Simulation summary

r2SCAN meta-GGA gives V_O near the orthorhombic Hf<sub>0.5</sub>Zr<sub>0.5</sub>O<sub>2</sub>(100)/amorphous SiO<sub>2</sub> interface (1.8 Å into the orthorhombic Hf0.5Zr0.5O2 from interface 2, total charge +1, reaction: H in the O vacancy → the vacancy + H on a nearby anion) (remark: one path at one site in one model; an end point may not be fully relaxed; the path dips below its start; only H's modes are counted; not checked against measurements) a ZPE(TS) − ZPE(initial state), H isotope of -0.052 eV, a change in forward barrier height due to zero-point energy, deuterated of -0.037 eV, a zero-point contribution to the barrier of the back reaction with hydrogen of -0.170 eV, a ZPE correction to the reverse activation energy (D) of -0.120 eV, a ΔZPE of reaction for H of 0.118 eV and a ZPE correction to the reaction energy (D) of 0.084 eV.
r2SCAN meta-GGA predicts that an O vacancy near the interface of SiO2 on Si0.75Ge0.25(001) strained to Si (0.1 Å into the amorphous SiO2 from interface 1, total charge 0, reaction: Si-Si + HF → Si-F + H-Si) (remark: one path at one site in one model; only H's modes are counted; not checked against measurements) has a ZPE(TS) − ZPE(initial state), H isotope of -0.162 eV, a change in forward barrier height due to zero-point energy, deuterated of -0.115 eV, a zero-point contribution to the barrier of the back reaction with hydrogen of -0.105 eV, a ZPE correction to the reverse activation energy (D) of -0.074 eV, a ΔZPE of reaction for H of -0.057 eV and a ZPE correction to the reaction energy (D) of -0.040 eV.
r2SCAN meta-GGA predicts that a Ge-centred dangling bond with O₂Ge back-bonds near the interface of GeO<sub>2</sub> on Ge(001), model #2 (1.1 Å into the amorphous GeO2 from interface 1, total charge 0, reaction: Ge• + H2 → Ge-H + H) (remark: one path at one site in one model; the products have a lower arrangement; only H's modes are counted; not checked against measurements) has a ZPE(TS) − ZPE(initial state), H isotope of -0.113 eV, a change in forward barrier height due to zero-point energy, deuterated of -0.080 eV, a zero-point contribution to the barrier of the back reaction with hydrogen of -0.008 eV, a ZPE correction to the reverse activation energy (D) of -0.006 eV, a ΔZPE of reaction for H of -0.105 eV and a ZPE correction to the reaction energy (D) of -0.074 eV.
r2SCAN meta-GGA predicts that a C dangling bond (three Si back-bonds) near the nitrided SiO<sub>2</sub>/4H-SiC(0001) and (000-1) interfaces (0.9 Å into the 4H-SiC from interface 2, the C face, (000-1), of 4H-SiC against nitrided SiO2, total charge 0, reaction: C• + H2 → C-H + H) (remark: one path at one site in one model; only H's modes are counted; the same calculation in HSE06 missed its lab check) has a ZPE(TS) − ZPE(initial state), H isotope of -0.144 eV, a change in forward barrier height due to zero-point energy, deuterated of -0.102 eV, a zero-point contribution to the barrier of the back reaction with hydrogen of -0.076 eV, a ZPE correction to the reverse activation energy (D) of -0.053 eV, a ΔZPE of reaction for H of -0.068 eV and a ZPE correction to the reaction energy (D) of -0.048 eV.
r2SCAN meta-GGA predicts that host O atom near the interface of a-HfO<sub>2</sub> on a-InGaZn<sub>4</sub>O<sub>7</sub> (3.7 Å into the amorphous HfO2 from interface 1, total charge +1, reaction: O-H → H on another O, sought towards the channel's middle) (remark: one path at one site in one model; only H's modes are counted; not checked against measurements) has a ZPE(TS) − ZPE(initial state), H isotope of -0.139 eV, a change in forward barrier height due to zero-point energy, deuterated of -0.098 eV, a zero-point contribution to the barrier of the back reaction with hydrogen of -0.137 eV, a ZPE correction to the reverse activation energy (D) of -0.097 eV, a ΔZPE of reaction for H of -0.002 eV and a ZPE correction to the reaction energy (D) of -0.001 eV.
r2SCAN meta-GGA predicts that threefold-coordinated Si atom bonded to two Si and one O, close to the SiO<sub>2</sub>/Si(001) interface (1.2 Å into the Si from interface 1, total charge 0, reaction: Si-H + H2O → Si-OH + H2) (remark: one path at one site in one model; the products have a lower arrangement; only H's modes are counted; not checked against measurements) has a ZPE(TS) − ZPE(initial state), H isotope of -0.169 eV, a change in forward barrier height due to zero-point energy, deuterated of -0.119 eV, a zero-point contribution to the barrier of the back reaction with hydrogen of -0.058 eV, a ZPE correction to the reverse activation energy (D) of -0.041 eV, a ΔZPE of reaction for H of -0.111 eV and a ZPE correction to the reaction energy (D) of -0.079 eV.
r2SCAN meta-GGA gives a Ge dangling bond (backed by two Si and one Ge) near the interface of SiO2 on relaxed Si0.25Ge0.75(001) (0.9 Å into the Si0.25Ge0.75 from interface 1, total charge 0, reaction: Ge-H → bare Ge + H in a nearby bond) (remark: one path at one site in one model; the products have a lower arrangement; only H's modes are counted, with one too many at the saddle; the same calculation in HSE06 missed its lab check) a ZPE(TS) − ZPE(initial state), H isotope of -0.031 eV, a change in forward barrier height due to zero-point energy, deuterated of -0.022 eV, a zero-point contribution to the barrier of the back reaction with hydrogen of -0.037 eV, a ZPE correction to the reverse activation energy (D) of -0.026 eV, a ΔZPE of reaction for H of 0.006 eV and a ZPE correction to the reaction energy (D) of 0.004 eV.
r2SCAN meta-GGA predicts that near-interfacial V_O in an amorphous Al<sub>2</sub>O<sub>3</sub>/InGaZn<sub>4</sub>O<sub>7</sub> bilayer, both layers amorphous (5.1 Å into the amorphous Al2O3 from interface 2, total charge +1, reaction: H in the O vacancy → the vacancy + H on a nearby anion) (remark: one path at one site in one model; may include a change elsewhere in the stack; only H's modes are counted; not checked against measurements) has a ZPE(TS) − ZPE(initial state), H isotope of -0.083 eV, a change in forward barrier height due to zero-point energy, deuterated of -0.059 eV, a zero-point contribution to the barrier of the back reaction with hydrogen of -0.164 eV, a ZPE correction to the reverse activation energy (D) of -0.116 eV, a ΔZPE of reaction for H of 0.080 eV and a ZPE correction to the reaction energy (D) of 0.057 eV.
r2SCAN meta-GGA gives a Si dangling bond (backed by three Si, a centre of the Pb family) near the interface of Si<sub>4</sub>O<sub>5</sub>N<sub>2</sub>/Si(001) interface (0.9 Å into the Si from interface 1, total charge 0, reaction: Si-H → bare Si + H in a nearby bond) (remark: one path at one site in one model; only H's modes are counted; the same calculation in HSE06 missed its lab check) a ZPE(TS) − ZPE(initial state), H isotope of -0.071 eV, a change in forward barrier height due to zero-point energy, deuterated of -0.050 eV, a zero-point contribution to the barrier of the back reaction with hydrogen of -0.051 eV, a ZPE correction to the reverse activation energy (D) of -0.036 eV, a ΔZPE of reaction for H of -0.020 eV and a ZPE correction to the reaction energy (D) of -0.014 eV.
r2SCAN meta-GGA predicts that host O atom near the interface of a-Al<sub>2</sub>O<sub>3</sub> on a-In<sub>3</sub>GaZn<sub>2</sub>O<sub>8</sub> (1.4 Å into the amorphous In3GaZn2O8 from interface 2, total charge +1, reaction: O-H → H on another O, sought towards the channel's middle) (remark: one path at one site in one model; only H's modes are counted; not checked against measurements) has a ZPE(TS) − ZPE(initial state), H isotope of -0.134 eV, a change in forward barrier height due to zero-point energy, deuterated of -0.095 eV, a zero-point contribution to the barrier of the back reaction with hydrogen of -0.138 eV, a ZPE correction to the reverse activation energy (D) of -0.098 eV, a ΔZPE of reaction for H of 0.004 eV and a ZPE correction to the reaction energy (D) of 0.003 eV.
r2SCAN meta-GGA gives near-interfacial V_O in an amorphous HfO<sub>2</sub>/SiO<sub>2</sub> bilayer, both layers amorphous (0.6 Å into the amorphous HfO2 from interface 2, total charge +1, reaction: H in the O vacancy → the vacancy + H on a nearby anion) (remark: one path at one site in one model; an end point may not be fully relaxed; the end is hardly a minimum; more than one step, with one saddle converged; the path dips below its start; the products have a lower arrangement; only H's modes are counted, with one too many at the saddle; not checked against measurements) a ZPE(TS) − ZPE(initial state), H isotope of -0.036 eV, a change in forward barrier height due to zero-point energy, deuterated of -0.025 eV, a zero-point contribution to the barrier of the back reaction with hydrogen of -0.038 eV, a ZPE correction to the reverse activation energy (D) of -0.027 eV, a ΔZPE of reaction for H of 0.002 eV and a ZPE correction to the reaction energy (D) of 0.002 eV.
r2SCAN meta-GGA predicts that an ordinary In-O bond in the near-interface region of a-SiO<sub>2</sub> on a-InGaZnO<sub>4</sub>, model 2 (0.4 Å into the amorphous SiO2 from interface 1, total charge 0, reaction: In-O + NH3 → In-NH2 + H-O) (remark: one path at one site in one model; the bonds that change differ from those named; may include a change elsewhere in the stack; only H's modes are counted, with one too many at the saddle; not checked against measurements) has a ZPE(TS) − ZPE(initial state), H isotope of -0.032 eV, a change in forward barrier height due to zero-point energy, deuterated of -0.023 eV, a zero-point contribution to the barrier of the back reaction with hydrogen of -0.008 eV, a ZPE correction to the reverse activation energy (D) of -0.005 eV, a ΔZPE of reaction for H of -0.025 eV and a ZPE correction to the reaction energy (D) of -0.017 eV.
r2SCAN meta-GGA predicts that a Ga dangling bond with two As and one O back-bond near the Al<sub>2</sub>O<sub>3</sub>/Ga-terminated GaAs(001) interface (0.5 Å into the GaAs from interface 2, the lower cation-terminated (001) face of GaAs against Al2O3, total charge 0, reaction: Ga-H → bare Ga + H on a nearby anion) (remark: one path at one site in one model; only H's modes are counted; not checked against measurements) has a ZPE(TS) − ZPE(initial state), H isotope of -0.067 eV, a change in forward barrier height due to zero-point energy, deuterated of -0.047 eV, a zero-point contribution to the barrier of the back reaction with hydrogen of -0.151 eV, a ZPE correction to the reverse activation energy (D) of -0.107 eV, a ΔZPE of reaction for H of 0.084 eV and a ZPE correction to the reaction energy (D) of 0.059 eV.
r2SCAN meta-GGA predicts that an N vacancy close to the Si<sub>3</sub>N<sub>4</sub>/Al<sub>0.25</sub>Ga<sub>0.75</sub>N interface for the two polar orientations of Al<sub>0.25</sub>Ga<sub>0.75</sub>N (5.9 Å into the Al0.25Ga0.75N from interface 2, the N face, (000-1), of Al0.25Ga0.75N against Si3N4, total charge +2, reaction: H in the N vacancy → the vacancy + H on a nearby anion) (remark: one path at one site in one model; only H's modes are counted; not checked against measurements) has a ZPE(TS) − ZPE(initial state), H isotope of 0.007 eV, a change in forward barrier height due to zero-point energy, deuterated of 0.005 eV, a zero-point contribution to the barrier of the back reaction with hydrogen of -0.158 eV, a ZPE correction to the reverse activation energy (D) of -0.112 eV, a ΔZPE of reaction for H of 0.165 eV and a ZPE correction to the reaction energy (D) of 0.117 eV.
r2SCAN meta-GGA predicts that a C dangling bond (backed by three C) near the interface of SiO2 on diamond(111) (0.7 Å into the diamond from interface 1, total charge 0, reaction: C• + H2 → C-H + H) (remark: one path at one site in one model; only H's modes are counted; not checked against measurements) has a ZPE(TS) − ZPE(initial state), H isotope of -0.038 eV, a change in forward barrier height due to zero-point energy, deuterated of -0.027 eV, a zero-point contribution to the barrier of the back reaction with hydrogen of -0.055 eV, a ZPE correction to the reverse activation energy (D) of -0.039 eV, a ΔZPE of reaction for H of 0.016 eV and a ZPE correction to the reaction energy (D) of 0.012 eV.
r2SCAN meta-GGA gives an O vacancy near the interface of a HfO<sub>2</sub> and SiO<sub>2</sub> bilayer on Si(001), HfO<sub>2</sub> outermost (0.3 Å into the Si from interface 1, the upper (001) face of Si against SiO2, total charge 0, reaction: Si-Si + H2O → Si-OH + H-Si) (remark: one path at one site in one model; only H's modes are counted; not checked against measurements) a ZPE(TS) − ZPE(initial state), H isotope of -0.169 eV, a change in forward barrier height due to zero-point energy, deuterated of -0.120 eV, a zero-point contribution to the barrier of the back reaction with hydrogen of -0.061 eV, a ZPE correction to the reverse activation energy (D) of -0.043 eV, a ΔZPE of reaction for H of -0.108 eV and a ZPE correction to the reaction energy (D) of -0.076 eV.
r2SCAN meta-GGA gives regular Hf–O bond near the interface between amorphous InGaZnO<sub>4</sub> and amorphous HfO<sub>2</sub> on top of it (2.3 Å into the amorphous HfO2 from interface 1, total charge 0, reaction: Hf-O + H2 → Hf-H + H-O) (remark: one path at one site in one model; only H's modes are counted; not checked against measurements) a ZPE(TS) − ZPE(initial state), H isotope of -0.086 eV, a change in forward barrier height due to zero-point energy, deuterated of -0.061 eV, a zero-point contribution to the barrier of the back reaction with hydrogen of -0.126 eV, a ZPE correction to the reverse activation energy (D) of -0.089 eV, a ΔZPE of reaction for H of 0.040 eV and a ZPE correction to the reaction energy (D) of 0.028 eV.
r2SCAN meta-GGA gives a regular O atom near the interface of amorphous Al2O3 on ZnO(11-20) (2.3 Å into the amorphous Al2O3 from interface 2, total charge +1, reaction: O-H → H on another O, sought towards the channel's middle) (remark: one path at one site in one model; an end point may not be fully relaxed; only H's modes are counted, with one too many at the saddle; not checked against measurements) a ZPE(TS) − ZPE(initial state), H isotope of -0.006 eV, a change in forward barrier height due to zero-point energy, deuterated of -0.004 eV, a zero-point contribution to the barrier of the back reaction with hydrogen of -0.020 eV, a ZPE correction to the reverse activation energy (D) of -0.014 eV, a ΔZPE of reaction for H of 0.014 eV and a ZPE correction to the reaction energy (D) of 0.010 eV.
r2SCAN meta-GGA gives threefold-coordinated Si atom bonded to two Si and one O, close to the HfO<sub>2</sub>/Si(001) interface (0.6 Å into the Si from interface 2, the lower (001) face of Si against HfO2, total charge 0, reaction: Si• + H2 → Si-H + H) (remark: one path at one site in one model; the released atom ends up bonded, not free; only H's modes are counted; the same calculation in HSE06 missed its lab check) a ZPE(TS) − ZPE(initial state), H isotope of -0.174 eV, a change in forward barrier height due to zero-point energy, deuterated of -0.123 eV, a zero-point contribution to the barrier of the back reaction with hydrogen of -0.140 eV, a ZPE correction to the reverse activation energy (D) of -0.099 eV, a ΔZPE of reaction for H of -0.034 eV and a ZPE correction to the reaction energy (D) of -0.024 eV.
r2SCAN meta-GGA predicts that near-interfacial V_O in an amorphous Al<sub>2</sub>O<sub>3</sub>/InGa<sub>3</sub>Zn<sub>2</sub>O<sub>8</sub> bilayer, both layers amorphous (1.7 Å into the amorphous InGa3Zn2O8 from interface 2, total charge +2, reaction: H in the O vacancy + H on a nearby anion → the vacancy + H2) (remark: one path at one site in one model; may include a change elsewhere in the stack; the reactants have a lower arrangement; only H's modes are counted, with one too many at the saddle; not checked against measurements) has a ZPE(TS) − ZPE(initial state), H isotope of 0.005 eV, a change in forward barrier height due to zero-point energy, deuterated of 0.004 eV, a zero-point contribution to the barrier of the back reaction with hydrogen of 0.107 eV, a ZPE correction to the reverse activation energy (D) of 0.075 eV, a ΔZPE of reaction for H of -0.101 eV and a ZPE correction to the reaction energy (D) of -0.072 eV.
r2SCAN meta-GGA gives a regular O atom near the interface of amorphous Al<sub>2</sub>O<sub>3</sub> on bixbyite In<sub>2</sub>O<sub>3</sub>(001) (1.2 Å into the amorphous Al2O3 from interface 1, total charge +1, reaction: O-H → H on another O, sought towards the channel's middle) (remark: one path at one site in one model; the products have a lower arrangement; only H's modes are counted, with one too many at the saddle; not checked against measurements) a ZPE(TS) − ZPE(initial state), H isotope of -0.017 eV, a change in forward barrier height due to zero-point energy, deuterated of -0.012 eV, a zero-point contribution to the barrier of the back reaction with hydrogen of -0.033 eV, a ZPE correction to the reverse activation energy (D) of -0.023 eV, a ΔZPE of reaction for H of 0.016 eV and a ZPE correction to the reaction energy (D) of 0.011 eV.
r2SCAN meta-GGA predicts that oxygen vacancy near the SiO<sub>2</sub>/GaN(1-100) interface (0.7 Å into the amorphous SiO2 from interface 1, total charge +1, reaction: H in the O vacancy → the vacancy + H on a nearby anion) (remark: one path at one site in one model; only H's modes are counted; not checked against measurements) has a ZPE(TS) − ZPE(initial state), H isotope of -0.098 eV, a change in forward barrier height due to zero-point energy, deuterated of -0.070 eV, a zero-point contribution to the barrier of the back reaction with hydrogen of -0.155 eV, a ZPE correction to the reverse activation energy (D) of -0.109 eV, a ΔZPE of reaction for H of 0.056 eV and a ZPE correction to the reaction energy (D) of 0.040 eV.
r2SCAN meta-GGA gives host O atom near the interface of a-HfO<sub>2</sub> on a-In<sub>2</sub>O<sub>3</sub> (6.5 Å into the amorphous In2O3 from interface 2, total charge +1, reaction: O-H → H on another O, sought towards the channel's middle) (remark: one path at one site in one model; may include a change elsewhere in the stack; a doubtful saddle; no saddle lies above both ends; only H's modes are counted; not checked against measurements) a ZPE(TS) − ZPE(initial state), H isotope of 0.000 eV, a change in forward barrier height due to zero-point energy, deuterated of 0.000 eV, a zero-point contribution to the barrier of the back reaction with hydrogen of -0.001 eV, a ZPE correction to the reverse activation energy (D) of -0.001 eV, a ΔZPE of reaction for H of 0.001 eV and a ZPE correction to the reaction energy (D) of 0.001 eV.
r2SCAN meta-GGA gives an unsaturated bond on a Ge atom bonded to three other Ge atoms, close to the interface of Al<sub>2</sub>O<sub>3</sub> on Ge(001) (0.7 Å into the Ge from interface 1, the upper (001) face of Ge against Al2O3, total charge 0, reaction: Ge• + H2O → Ge-OH + H) (remark: one path at one site in one model; the released atom ends up bonded, not free; the start is hardly a minimum; only H's modes are counted, with one too many at the saddle; not checked against measurements) a ZPE(TS) − ZPE(initial state), H isotope of -0.077 eV, a change in forward barrier height due to zero-point energy, deuterated of -0.055 eV, a zero-point contribution to the barrier of the back reaction with hydrogen of -0.117 eV, a ZPE correction to the reverse activation energy (D) of -0.082 eV, a ΔZPE of reaction for H of 0.039 eV and a ZPE correction to the reaction energy (D) of 0.028 eV.
r2SCAN meta-GGA gives a Si dangling bond (backed by two Si and one O) near the interface of Al2O3 on Si(001) (0.6 Å into the Si from interface 1, the upper (001) face of Si against Al2O3, total charge 0, reaction: Si-H + H′2 → Si-H′ + HH′) (remark: one path at one site in one model; only H's modes are counted; the same calculation in HSE06 missed its lab check) a ZPE(TS) − ZPE(initial state), H isotope of -0.022 eV, a change in forward barrier height due to zero-point energy, deuterated of -0.015 eV, a zero-point contribution to the barrier of the back reaction with hydrogen of -0.021 eV, a ZPE correction to the reverse activation energy (D) of -0.015 eV, a ΔZPE of reaction for H of 0.000 eV and a ZPE correction to the reaction energy (D) of 0.000 eV.
r2SCAN meta-GGA gives an undercoordinated In with one dangling bond, two bonds to As and one to O near the interface of HfO<sub>2</sub>-capped, In-terminated InAs(001) (0.3 Å into the InAs from interface 1, the upper cation-terminated (001) face of InAs against HfO2, total charge 0, reaction: In• + HF → In-F + H) (remark: one path at one site in one model; the released atom ends up bonded, not free; only H's modes are counted; not checked against measurements) a ZPE(TS) − ZPE(initial state), H isotope of -0.142 eV, a change in forward barrier height due to zero-point energy, deuterated of -0.100 eV, a zero-point contribution to the barrier of the back reaction with hydrogen of -0.086 eV, a ZPE correction to the reverse activation energy (D) of -0.061 eV, a ΔZPE of reaction for H of -0.056 eV and a ZPE correction to the reaction energy (D) of -0.039 eV.
r2SCAN meta-GGA predicts that a Si dangling bond (backed by three Si, a centre of the Pb family) near the interface of Si<sub>2</sub>N<sub>2</sub>O/Si(001) interface (0.8 Å into the Si from interface 1, total charge +1, reaction: Si-H + H on an anion → bare Si + H2) (remark: one path at one site in one model; only H's modes are counted; the same calculation in HSE06 missed its lab check) has a ZPE(TS) − ZPE(initial state), H isotope of -0.141 eV, a change in forward barrier height due to zero-point energy, deuterated of -0.100 eV, a zero-point contribution to the barrier of the back reaction with hydrogen of -0.021 eV, a ZPE correction to the reverse activation energy (D) of -0.015 eV, a ΔZPE of reaction for H of -0.120 eV and a ZPE correction to the reaction energy (D) of -0.085 eV.
r2SCAN meta-GGA gives a regular O atom near the interface of amorphous HfO2 on amorphous InGa3Zn2O8 (2.0 Å into the amorphous HfO2 from interface 1, total charge +1, reaction: O-H → H on another O, sought towards the channel's middle) (remark: one path at one site in one model; the reactants have a lower arrangement; the products have a lower arrangement; only H's modes are counted; not checked against measurements) a ZPE(TS) − ZPE(initial state), H isotope of -0.131 eV, a change in forward barrier height due to zero-point energy, deuterated of -0.093 eV, a zero-point contribution to the barrier of the back reaction with hydrogen of -0.141 eV, a ZPE correction to the reverse activation energy (D) of -0.100 eV, a ΔZPE of reaction for H of 0.009 eV and a ZPE correction to the reaction energy (D) of 0.007 eV.
r2SCAN meta-GGA gives an N dangling bond (backed by three Ga) near the interface of Al2O3 on GaN(0001) (1.1 Å into the GaN from interface 2, the N face, (000-1), of GaN against Al2O3, total charge 0, reaction: N• + H2 → N-H + H) (remark: one path at one site in one model; the start was held apart, and is no minimum; the released atom ends up bonded, not free; a doubtful saddle; no saddle lies above both ends; only H's modes are counted; not checked against measurements) a ZPE(TS) − ZPE(initial state), H isotope of 0.000 eV, a change in forward barrier height due to zero-point energy, deuterated of 0.000 eV, a zero-point contribution to the barrier of the back reaction with hydrogen of -0.038 eV, a ZPE correction to the reverse activation energy (D) of -0.027 eV, a ΔZPE of reaction for H of 0.038 eV and a ZPE correction to the reaction energy (D) of 0.027 eV.
r2SCAN meta-GGA gives an As dangling bond with one As, one Ga and one In back-bond near the Al<sub>2</sub>O<sub>3</sub>/As-terminated In<sub>0.5</sub>Ga<sub>0.5</sub>As(001) interface (1.4 Å into the In0.5Ga0.5As from interface 2, the lower As-terminated (001) face of In0.5Ga0.5As against Al2O3, total charge +1, reaction: As-H → bare As + H in a nearby bond) (remark: one path at one site in one model; the bonds that change differ from those named; the reactants have a lower arrangement; only H's modes are counted; not checked against measurements) a ZPE(TS) − ZPE(initial state), H isotope of -0.078 eV, a change in forward barrier height due to zero-point energy, deuterated of -0.056 eV, a zero-point contribution to the barrier of the back reaction with hydrogen of -0.080 eV, a ZPE correction to the reverse activation energy (D) of -0.056 eV, a ΔZPE of reaction for H of 0.001 eV and a ZPE correction to the reaction energy (D) of 0.001 eV.
r2SCAN meta-GGA gives a regular O atom near the interface of amorphous HfO2 on amorphous In3GaZn2O8 (1.7 Å into the amorphous In3GaZn2O8 from interface 1, total charge +1, reaction: O-H → H on another O, sought towards the channel's middle) (remark: one path at one site in one model; the products have a lower arrangement; only H's modes are counted; not checked against measurements) a ZPE(TS) − ZPE(initial state), H isotope of -0.118 eV, a change in forward barrier height due to zero-point energy, deuterated of -0.083 eV, a zero-point contribution to the barrier of the back reaction with hydrogen of -0.145 eV, a ZPE correction to the reverse activation energy (D) of -0.103 eV, a ΔZPE of reaction for H of 0.028 eV and a ZPE correction to the reaction energy (D) of 0.019 eV.
r2SCAN meta-GGA predicts that an O vacancy near the interface of amorphous Al2O3 on amorphous InGaZnO4 (5.1 Å into the amorphous Al2O3 from interface 1, total charge +2, reaction: H in the O vacancy + H on a nearby anion → the vacancy + H2) (remark: one path at one site in one model; only H's modes are counted; not checked against measurements) has a ZPE(TS) − ZPE(initial state), H isotope of -0.124 eV, a change in forward barrier height due to zero-point energy, deuterated of -0.088 eV, a zero-point contribution to the barrier of the back reaction with hydrogen of -0.028 eV, a ZPE correction to the reverse activation energy (D) of -0.020 eV, a ΔZPE of reaction for H of -0.097 eV and a ZPE correction to the reaction energy (D) of -0.069 eV.